| crystal | space group | system | method | heat of formation [eV atom⁻¹] | experiment |
|---|---|---|---|---|---|
| Al3PAs2 | No. 9 | - | PET-OMat-S (machine-learned potential) | -0.53 | - |
| CaC2 | No. 2 | P-1 (form 2) before relaxation | GGA-PBEsol | 0.07 | CaC2 (I4/mmm): formation enthalpy = -62.7 kJ/mol (298 K) |
| PdTiSi4 | No. 38 | - | SevenNet-l3i5 (machine-learned potential) | -0.34 | - |
| Sn3Ag11NiSb | No. 6 | - | GGA-PBEsol | -0.01 | - |